Relaxed structures from a DFT study of the reaction NH2* + H* → NH* + H2(g) (elimination from an adsorbed fragment; the group's H leaves with the other site's H) at two bonded surface atoms (Al-NH2 and N-H) on otherwise clean AlN(10-10)

They can include metastable forms and reference structures, such as a clean host or a free molecule. Learned potentials proposed many of the starting structures, and made any amorphous part.

A slab (Al48H17N49), relaxed in r2SCAN+rVV10 with the first 48 atoms held:
114
Lattice="12.4152 0 0 0 9.9456 0 0 0 22.5" pbc="T T F"
H 0 4.48 6
H 3.104 4.48 6
H 6.208 4.48 6
H 9.311 4.48 6
H 0 9.453 6
H 3.104 9.453 6
H 6.208 9.453 6
H 9.311 9.453 6
H 0 2.213 6.542
H 3.104 2.213 6.542
H 6.208 2.213 6.542
H 9.311 2.213 6.542
H 0 7.186 6.542
H 3.104 7.186 6.542
H 6.208 7.186 6.542
H 9.311 7.186 6.542
Al 0 0 7.501
Al 3.104 0 7.501
Al 6.208 0 7.501
Al 9.311 0 7.501
N 0 1.898 7.501
N 3.104 1.898 7.501
N 6.208 1.898 7.501
N 9.311 1.898 7.501
Al 0 4.973 7.501
Al 3.104 4.973 7.501
Al 6.208 4.973 7.501
Al 9.311 4.973 7.501
N 0 6.871 7.501
N 3.104 6.871 7.501
N 6.208 6.871 7.501
N 9.311 6.871 7.501
Al 1.552 2.486 8.397
Al 4.656 2.486 8.397
Al 7.76 2.486 8.397
Al 10.863 2.486 8.397
N 1.552 4.385 8.397
N 4.656 4.385 8.397
N 7.76 4.385 8.397
N 10.863 4.385 8.397
Al 1.552 7.459 8.397
Al 4.656 7.459 8.397
Al 7.76 7.459 8.397
Al 10.863 7.459 8.397
N 1.552 9.357 8.397
N 4.656 9.357 8.397
N 7.76 9.357 8.397
N 10.863 9.357 8.397
N 1.564 1.878 10.193
N 4.644 1.878 10.193
N 7.751 1.878 10.189
N 10.872 1.878 10.189
Al 1.542 4.935 10.193
Al 4.666 4.935 10.193
Al 7.762 4.936 10.194
Al 10.861 4.936 10.194
N 1.543 6.842 10.171
N 4.664 6.843 10.171
N 7.76 6.849 10.175
N 10.862 6.849 10.175
Al 1.547 9.914 10.189
Al 4.66 9.914 10.189
Al 7.759 9.915 10.2
Al 10.863 9.915 10.2
Al 3.104 7.432 11.022
Al 6.212 7.463 11.042
Al 9.311 7.455 11.044
Al 12.411 7.463 11.042
N 3.104 9.312 11.041
Al 0.015 2.476 11.081
Al 3.104 2.514 11.053
Al 6.193 2.476 11.081
Al 9.312 2.483 11.05
N 3.104 4.372 11.075
N 6.214 4.359 11.077
N 9.311 4.368 11.087
N 12.409 4.358 11.077
N 0.003 9.349 11.092
N 6.205 9.349 11.092
N 9.311 9.339 11.09
N 3.104 6.83 12.847
N 3.103 1.737 12.868
N 0.026 1.859 12.937
N 6.181 1.859 12.937
N 9.311 1.852 12.885
Al 3.104 4.941 12.932
Al 6.218 4.928 12.931
Al 12.405 4.927 12.931
N 6.228 6.823 12.861
N 9.311 6.826 12.878
N 12.395 6.823 12.861
Al 3.104 9.768 12.876
Al 9.312 4.925 12.958
Al 0.014 9.897 12.977
Al 6.194 9.897 12.977
Al 9.311 9.898 12.964
Al 7.759 2.589 13.535
Al 10.864 2.589 13.535
Al 1.541 7.514 13.519
Al 4.666 7.514 13.519
Al 7.763 7.569 13.521
Al 10.86 7.569 13.521
Al 1.538 2.63 13.7
Al 4.67 2.63 13.701
N 7.759 4.34 13.722
N 10.864 4.34 13.723
N 1.547 4.395 13.687
N 4.66 4.395 13.686
N 1.563 9.264 13.715
N 4.644 9.264 13.715
N 7.756 9.317 13.732
N 10.866 9.317 13.732
N 3.104 1.92 14.489
H 3.105 0.964 14.858

A slab (Al48H17N49), relaxed in r2SCAN+rVV10 with the first 48 atoms held:
114
Lattice="12.4152 0 0 0 9.9456 0 0 0 22.5" pbc="T T F"
H 0 4.48 6
H 3.104 4.48 6
H 6.208 4.48 6
H 9.311 4.48 6
H 0 9.453 6
H 3.104 9.453 6
H 6.208 9.453 6
H 9.311 9.453 6
H 0 2.213 6.542
H 3.104 2.213 6.542
H 6.208 2.213 6.542
H 9.311 2.213 6.542
H 0 7.186 6.542
H 3.104 7.186 6.542
H 6.208 7.186 6.542
H 9.311 7.186 6.542
Al 0 0 7.501
Al 3.104 0 7.501
Al 6.208 0 7.501
Al 9.311 0 7.501
N 0 1.898 7.501
N 3.104 1.898 7.501
N 6.208 1.898 7.501
N 9.311 1.898 7.501
Al 0 4.973 7.501
Al 3.104 4.973 7.501
Al 6.208 4.973 7.501
Al 9.311 4.973 7.501
N 0 6.871 7.501
N 3.104 6.871 7.501
N 6.208 6.871 7.501
N 9.311 6.871 7.501
Al 1.552 2.486 8.397
Al 4.656 2.486 8.397
Al 7.76 2.486 8.397
Al 10.863 2.486 8.397
N 1.552 4.385 8.397
N 4.656 4.385 8.397
N 7.76 4.385 8.397
N 10.863 4.385 8.397
Al 1.552 7.459 8.397
Al 4.656 7.459 8.397
Al 7.76 7.459 8.397
Al 10.863 7.459 8.397
N 1.552 9.357 8.397
N 4.656 9.357 8.397
N 7.76 9.357 8.397
N 10.863 9.357 8.397
N 1.557 1.88 10.18
N 4.655 1.876 10.175
N 7.757 1.879 10.178
N 10.865 1.877 10.182
Al 1.552 4.934 10.197
Al 4.654 4.94 10.191
Al 7.761 4.935 10.194
Al 10.862 4.935 10.199
N 1.551 6.845 10.178
N 4.655 6.847 10.177
N 7.76 6.845 10.178
N 10.862 6.847 10.179
Al 1.551 9.916 10.195
Al 4.655 9.913 10.194
Al 7.761 9.915 10.194
Al 10.864 9.912 10.197
Al 9.31 2.479 11.05
Al 0 7.455 11.047
Al 3.101 7.456 11.041
Al 6.209 7.455 11.039
Al 9.311 7.454 11.047
Al 0.006 2.479 11.055
Al 3.113 2.478 11.066
Al 6.198 2.477 11.057
N -0.001 4.364 11.088
N 3.112 4.37 11.096
N 6.202 4.369 11.089
N 9.307 4.365 11.093
N 0.001 9.34 11.088
N 3.102 9.336 11.081
N 6.209 9.334 11.078
N 9.311 9.339 11.087
N 3.098 1.846 12.873
N 6.218 1.843 12.858
N 0.008 1.854 12.894
N 9.312 1.853 12.887
Al 3.068 4.928 12.941
Al 6.244 4.923 12.926
N 3.105 6.827 12.88
N 6.206 6.823 12.88
N 9.308 6.819 12.883
N 12.412 6.821 12.879
Al 3.09 9.9 12.947
Al 6.22 9.898 12.941
Al 9.309 4.918 12.967
Al 12.41 4.92 12.959
Al 0.001 9.898 12.963
Al 9.313 9.897 12.959
Al 7.75 2.577 13.533
Al 10.867 2.589 13.532
Al 1.548 7.559 13.528
Al 4.654 7.586 13.51
Al 7.761 7.566 13.524
Al 10.862 7.561 13.526
Al 1.567 2.589 13.552
Al 4.662 2.429 13.673
N 1.545 4.344 13.726
N 4.66 4.331 13.682
N 7.754 4.332 13.745
N 10.86 4.338 13.731
N 1.55 9.306 13.727
N 4.657 9.336 13.71
N 7.761 9.312 13.725
N 10.863 9.31 13.726
N 4.566 3.592 15.062
H 5.4 3.856 15.58
